DFT results

[r²SCAN+rVV10] octafluorocyclobutane adsorbed on α-quartz SiO2(0001) with 9.7 geminal silanols per nm², coverage 0.70 per nm², intact: deformation energy of the surface = 0.00 eV, deformation energy of the adsorbate = 0.00 eV, interaction energy of the deformed adsorbate and surface = -0.37 eV, nonlocal dispersion term of the adsorption energy = -0.26 eV
[r²SCAN+rVV10] SiPh(OMe)3 adsorbed on TiN(111), with a full layer of NH in the places of the next N, coverage 0.68 per nm², intact (remark: an idealized termination): deformation energy of the surface = 0.04 eV, deformation energy of the adsorbate = 0.05 eV, interaction energy of the deformed adsorbate and surface = -0.97 eV, nonlocal dispersion term of the adsorption energy = -0.66 eV
[r²SCAN+rVV10] ZrCl4 adsorbed on a free monolayer of h-BN, coverage 0.74 per nm², intact: deformation energy of the surface = 0.01 eV, deformation energy of the adsorbate = 0.01 eV, interaction energy of the deformed adsorbate and surface = -0.43 eV, nonlocal dispersion term of the adsorption energy = -0.28 eV, zero-point energy change on adsorption = 0.01 eV, highest harmonic wavenumber of the adsorbate = 423 cm-1
[r²SCAN+rVV10] SiMe2Cl2 adsorbed on bare W(110), coverage 0.88 per nm², intact (remark: at best metastable, as a reacted form is lower in r2SCAN+rVV10): deformation energy of the surface = 0.08 eV, deformation energy of the adsorbate = 0.03 eV, interaction energy of the deformed adsorbate and surface = -0.95 eV, nonlocal dispersion term of the adsorption energy = -0.51 eV
[r²SCAN+rVV10] AsH3 adsorbed on the Mo(110)(2×1)-O surface with O in threefold hollows at 1/2 ML, coverage 0.89 per nm², intact (remark: at best metastable, as a reacted form is lower in r2SCAN+rVV10): deformation energy of the surface = 0.17 eV, deformation energy of the adsorbate = 0.10 eV, interaction energy of the deformed adsorbate and surface = -1.16 eV, nonlocal dispersion term of the adsorption energy = -0.27 eV, zero-point energy change on adsorption = 0.07 eV, highest harmonic wavenumber of the adsorbate = 2259 cm-1
[r²SCAN+rVV10] H2O2 on hydroxylated monoclinic HfO2(-111) with 2.3 terminal and 2.3 bridging OH per nm², coverage 0.76 per nm², intact: deformation energy of the surface = 0.25 eV, deformation energy of the adsorbate = 0.10 eV, interaction energy of the deformed adsorbate and surface = -1.94 eV, nonlocal dispersion term of the adsorption energy = -0.21 eV, zero-point energy change on adsorption = 0.07 eV, highest harmonic wavenumber of the adsorbate = 3512 cm-1
[r²SCAN+rVV10] Co(CO)3(NO) adsorbed on bare Rh(111), coverage 1.01 per nm², intact (remark: at best metastable, as a reacted form is lower in r2SCAN+rVV10): deformation energy of the surface = 0.41 eV, deformation energy of the adsorbate = 2.76 eV, interaction energy of the deformed adsorbate and surface = -6.83 eV, nonlocal dispersion term of the adsorption energy = -0.69 eV
[r²SCAN+rVV10] atomic H adsorbed on Si0.5Ge0.5(100)-(2×1), with one H on each dimer atom, coverage 0.82 per nm² (remark: one random arrangement of the alloy; a bond of the surface opens): deformation energy of the surface = 2.30 eV, interaction energy of the deformed adsorbate and surface = -3.78 eV, nonlocal dispersion term of the adsorption energy = -0.03 eV, zero-point energy change on adsorption = 0.21 eV, highest harmonic wavenumber of the adsorbate = 2131 cm-1
[r²SCAN+rVV10] MeCHO adsorbed on bare Ru(0001), coverage 0.99 per nm², intact (remark: at best metastable, as a reacted form is lower in r2SCAN+rVV10): deformation energy of the surface = 0.14 eV, deformation energy of the adsorbate = 1.80 eV, interaction energy of the deformed adsorbate and surface = -3.38 eV, nonlocal dispersion term of the adsorption energy = -0.37 eV
[r²SCAN+rVV10] pyrrole adsorbed on amorphous Al2O3 with 7.2 OH per nm², coverage 0.90 per nm², intact (remark: one small patch, and a learned potential made the glass; the surface is metastable, as it has a lower form; a bond of the surface opens): deformation energy of the surface = 0.10 eV, deformation energy of the adsorbate = 0.03 eV, interaction energy of the deformed adsorbate and surface = -1.12 eV, nonlocal dispersion term of the adsorption energy = -0.31 eV
[r²SCAN+rVV10] HF adsorbed on bare Ge(111), with adatoms and rest atoms (2×2), coverage 0.60 per nm², intact: deformation energy of the surface = 0.02 eV, deformation energy of the adsorbate = 0.02 eV, interaction energy of the deformed adsorbate and surface = -0.36 eV, nonlocal dispersion term of the adsorption energy = -0.05 eV, zero-point energy change on adsorption = 0.04 eV, highest harmonic wavenumber of the adsorbate = 3481 cm-1
[r²SCAN+rVV10] AlMe2(OiPr) adsorbed on bare Si(100), with buckled dimers (p(2×2)), coverage 0.85 per nm², intact (remark: at best metastable, as a reacted form is lower in r2SCAN+rVV10): deformation energy of the surface = 0.38 eV, deformation energy of the adsorbate = 1.38 eV, interaction energy of the deformed adsorbate and surface = -4.58 eV, nonlocal dispersion term of the adsorption energy = -0.46 eV
[r²SCAN+rVV10] MoO2Cl2 adsorbed on bare monoclinic WO3(001), coverage 0.92 per nm², intact: deformation energy of the surface = 0.48 eV, deformation energy of the adsorbate = 0.61 eV, interaction energy of the deformed adsorbate and surface = -2.33 eV, nonlocal dispersion term of the adsorption energy = -0.45 eV, zero-point energy change on adsorption = 0.03 eV, highest harmonic wavenumber of the adsorbate = 1028 cm-1
[r²SCAN+rVV10] atomic O adsorbed on fluorinated bixbyite In2O3(111), with 3.4 bridging F per nm², coverage 0.56 per nm² (remark: a bond of the surface opens): deformation energy of the surface = 1.44 eV, interaction energy of the deformed adsorbate and surface = -3.58 eV, nonlocal dispersion term of the adsorption energy = -0.11 eV, zero-point energy change on adsorption = 0.08 eV, highest harmonic wavenumber of the adsorbate = 880 cm-1
[r²SCAN+rVV10] octafluorocyclobutane adsorbed on β-Si3N4(0001) with 6.0 NH2 and 6.0 NH per nm², coverage 0.67 per nm², intact: deformation energy of the surface = 0.06 eV, deformation energy of the adsorbate = 0.02 eV, interaction energy of the deformed adsorbate and surface = -0.47 eV, nonlocal dispersion term of the adsorption energy = -0.37 eV
[r²SCAN+rVV10] N2O adsorbed on a freestanding MoS2 monolayer with one S vacancy per 16 top-layer S sites, coverage 0.72 per nm², intact (remark: at best metastable, as a reacted form is lower in r2SCAN+rVV10): deformation energy of the surface = 0.09 eV, deformation energy of the adsorbate = 4.98 eV, interaction energy of the deformed adsorbate and surface = -7.00 eV, nonlocal dispersion term of the adsorption energy = -0.31 eV, zero-point energy change on adsorption = -0.01 eV, highest harmonic wavenumber of the adsorbate = 1652 cm-1
[r²SCAN+rVV10] pyrrole adsorbed on bare RuAl(110), coverage 1.00 per nm², intact: deformation energy of the surface = 0.24 eV, deformation energy of the adsorbate = 1.99 eV, interaction energy of the deformed adsorbate and surface = -4.02 eV, nonlocal dispersion term of the adsorption energy = -0.50 eV
[r²SCAN+rVV10] BuSH adsorbed on bare C54-TiSi2(001), coverage 0.64 per nm², intact (remark: the thin slab distorts; the surface is metastable, as it has a lower form): deformation energy of the surface = 0.06 eV, deformation energy of the adsorbate = 0.10 eV, interaction energy of the deformed adsorbate and surface = -1.60 eV, nonlocal dispersion term of the adsorption energy = -0.45 eV
[r²SCAN+rVV10] N2 on am-InGaZnO4 with a surface OH concentration of 6.9×10¹⁴ cm⁻², coverage 0.86 per nm², intact (remark: one small patch, and a learned potential made the glass; the surface is metastable, as it has a lower form): deformation energy of the surface = 0.01 eV, deformation energy of the adsorbate = 0.00 eV, interaction energy of the deformed adsorbate and surface = -0.24 eV, nonlocal dispersion term of the adsorption energy = -0.11 eV, zero-point energy change on adsorption = 0.03 eV, highest harmonic wavenumber of the adsorbate = 2432 cm-1
[r²SCAN+rVV10] Sn(NMe2)4 adsorbed on a free sheet of graphene, coverage 0.77 per nm², intact: deformation energy of the surface = 0.00 eV, deformation energy of the adsorbate = 0.13 eV, interaction energy of the deformed adsorbate and surface = -0.82 eV, nonlocal dispersion term of the adsorption energy = -0.56 eV
[r²SCAN+rVV10] HfCp(NMe2)3 adsorbed on bare Ta(110), coverage 0.81 per nm², intact: deformation energy of the surface = 0.76 eV, deformation energy of the adsorbate = 2.24 eV, interaction energy of the deformed adsorbate and surface = -6.17 eV, nonlocal dispersion term of the adsorption energy = -1.31 eV
[r²SCAN+rVV10] B(NMe2)3 adsorbed on bare Cu(111), coverage 1.14 per nm², intact: deformation energy of the surface = 0.01 eV, deformation energy of the adsorbate = 0.05 eV, interaction energy of the deformed adsorbate and surface = -1.02 eV, nonlocal dispersion term of the adsorption energy = -0.69 eV
[r²SCAN+rVV10] GaCl3 adsorbed on bare cubic TaN(100), distorted, coverage 0.65 per nm², intact (remark: partly dissociated, with a bond stretched by over 18%; the thin slab distorts; the surface is metastable, as it has a lower form; at best metastable, as a reacted form is lower in r2SCAN+rVV10): deformation energy of the surface = 0.59 eV, deformation energy of the adsorbate = 3.05 eV, interaction energy of the deformed adsorbate and surface = -7.92 eV, nonlocal dispersion term of the adsorption energy = -0.47 eV, zero-point energy change on adsorption = 0.01 eV, highest harmonic wavenumber of the adsorbate = 401 cm-1
[r²SCAN+rVV10] EtOH adsorbed on bare rutile SnO2(110), coverage 0.78 per nm², intact: deformation energy of the surface = 0.35 eV, deformation energy of the adsorbate = 0.33 eV, interaction energy of the deformed adsorbate and surface = -2.72 eV, nonlocal dispersion term of the adsorption energy = -0.34 eV